First-principles data

Ti silicate Ti-O scission by HF with H<sub>3</sub>O⁺ (aqueous, cluster model TiF<sub>3</sub>-OSi(OH)<sub>3</sub>), route starting with metal binding of the new group, in 1 M pre-associated etchant with 3 extra explicit solvent waters; ωB97M-V/C-PCM//B3LYP-D4 (remark: this method missed its lab check; the change with temperature is unreliable; the metal has fewer neighbors than in many solids, so may react far more easily than its film; the metal may hold too few waters; ωB97M-V's barriers on metals are below measured ones; forms with a further bridge, which can be much lower, were left out); base-10 logarithm of the per-bond Eyring rate in s⁻¹ at 80 °C and a pre-associated etchant concentration of 1 mol L⁻¹: 7.0
hydrolytic cleavage of the hafnium–oxygen bond of the HfO<sub>2</sub> model compound HfF<sub>3</sub>-OHf(OH)<sub>3</sub> by H<sub>3</sub>O⁺ in aqueous acid, extra explicit H2O: 3, etchant: 1 mol/L, reaction type: hydrolysis; PBE0-D3(BJ)/SMD//B3LYP-D4 (remark: this method missed its lab check; the change with temperature is unreliable; the metal has fewer neighbors than in many solids, so may react far more easily than its film; the metal may hold too few waters; ωB97M-V's barriers on metals are below measured ones; forms with a further bridge, which can be much lower, were left out); log10 k (Eyring, per bond, k in s⁻¹, 80 °C, 1 M etchant): 3.2; log10 k (Eyring, per bond, k in s⁻¹, 160 °C, 1 M etchant): 5.0
aqueous cleavage of the Si-H bond of SiF<sub>3</sub>-H by HF with H<sub>3</sub>O⁺, with 3 extra water molecules treated explicitly, 1 mol L⁻¹ preassembled etchant, via an associative pathway; r2SCAN-D4/SMD//B3LYP-D4 (remark: this method missed its lab check; the change with temperature is unreliable); base-10 logarithm of the per-bond Eyring rate in s⁻¹ at 80 °C and a pre-associated etchant concentration of 1 mol L⁻¹: 2.2
the aqueous cleavage of the Si-O bond of Si(CH2CH2CF3)(OH)2-OSiH3 (a cluster model of a low-k film or a silane's monolayer) by H3PO4, 3 further explicit waters, etchant at 1 mol/L, associative path; PBE0-D3(BJ)/SMD//B3LYP-D4 (remark: this method missed its lab check; the change with temperature is unreliable; a lower path may exist); log10 k (Eyring, per bond, k in s⁻¹, 80 °C, 1 M etchant): -0.5; log10 k (Eyring, per bond, k in s⁻¹, 160 °C, 1 M etchant): -0.1
aqueous oxidation of the Ge-Ge bond of Ge(OGeH3)(GeH3)2-GeH3 (a cluster model of germanium under its native oxide) by HO2⁻, 1 M etchant, +3 explicit H2O, multi-step oxidation; ωB97M-V/C-PCM//B3LYP-D4 (remark: this method missed its lab check; the change with temperature is unreliable; ωB97M-V's barriers for Ge and SiGe are far above those from measured etch rates); log10 k (Eyring, per bond, k in s⁻¹, 80 °C, 1 M etchant): 0.8
cleavage of the Si–O bond by aqueous F⁻ in the SiF<sub>3</sub>-OSi(OH)<sub>3</sub> cluster model of SiO<sub>2</sub>, associative pathway, 6 additional explicit waters, etchant concentration 1 mol/L; LC-ωPBE-D3(BJ)/SMD//B3LYP-D4 (remark: this method missed its lab check; the change with temperature is unreliable); log10 k (Eyring, per bond, k in s⁻¹, 80 °C, 1 M etchant): 8.3
oxidative attack of HO<sub>2</sub>⁻ on the Si–Si bond of the SiF<sub>3</sub>–SiH<sub>2</sub>SiH<sub>3</sub> cluster model of Si in water, 1 M etchant, +3 explicit H2O, multi-step oxidation; PBE0-D3(BJ)/SMD//B3LYP-D4 (remark: this method missed its lab check; the change with temperature is unreliable; another path, with a much lower barrier, may be taken instead); log10 k (Eyring, per bond, k in s⁻¹, 80 °C, 1 M etchant): 3.5